At the r²SCAN+rVV10 level, an O atom (bonded to C and Ti) of intact adsorbed Ti(OiPr)4 on Ru(0001) (clean surface) (0.63 nm⁻² coverage) shows a bond distance R(O–C) of 1.41 Å, a bond distance R(O–Ti) of 1.81 Å and a perpendicular height above the outermost heavy atom of the adsorbate-free substrate of 4.3 Å.
At the r²SCAN+rVV10 level, an O atom (in CHO2; bonded to C, and to Hf of the surface) of reacted HCOOH (split into CHO2 (on Hf) and H (on N)) on aminated monoclinic HfO$_{2}$(001) with 3.8 × 10¹⁴ cm⁻² bridging NH$_{2}$ and 3.8 × 10¹⁴ cm⁻² bridging OH (0.95 nm⁻² coverage) (remark: the surface is metastable, as it has a lower form; other products may be lower) shows a bond distance R(O–C) of 1.23 Å, an interatomic distance of the O-Hf bond (adsorbate to substrate) of 2.35 Å and a perpendicular height above the outermost heavy atom of the adsorbate-free substrate of 0.6 Å.
At the r²SCAN+rVV10 level, an O atom (in C4H10AlO; bonded to C and Al; accepting an H bond from N) of the adsorbed product of the step N-H* + AlMe2(OiPr) → N-AlMe(OiPr)* + CH4 on NH$_{2}$-terminated α-cristobalite SiO$_{2}$(101) (4.9 NH$_{2}$/nm²) (0.61 nm⁻² coverage) (remark: one of several forms of this termination; the surface is metastable, as it has a lower form; the product may have lower forms) shows a bond distance R(O–C) of 1.42 Å, a bond distance R(O–Al) of 1.74 Å, a H···acceptor distance of the hydrogen bond accepted from N of 1.88 Å and a perpendicular height above the outermost heavy atom of the adsorbate-free substrate of 1.5 Å.